Formula & Space group & Case & Method & Magnetization M [μB per atom] \\
\hline
Ca$_{2}$O$_{6}$RuZr & C2/m & - & WC & 0.20 \\
Fe$_{4}$PdRu & Cmme & +2.4% biaxial strain in the (001) plane & PBE & 1.94 \\